DFT results

DFT-LDA gives ZrPtP2F2 [Pm] (remark: doubtful: it includes the strain energy of another functional's geometry) an E<sub>form</sub> of -1.7 eV per atom.

revPBE+D3(BJ) gives InGaP<sub>2</sub> [Cm] an E<sub>form</sub> of -0.3 eV per atom.

DFT (PBE) gives WZ aluminium arsenide an E<sub>form</sub> of -0.5 eV per atom. When AlAs (cubic, F-43m) is measured, the formation enthalpy is -116.3 kJ/mol (298 K).

MACE-MPA-0 (machine-learned potential) gives W2TaMoGe2Si6 [I4mm] an E<sub>form</sub> of -0.3 eV per atom.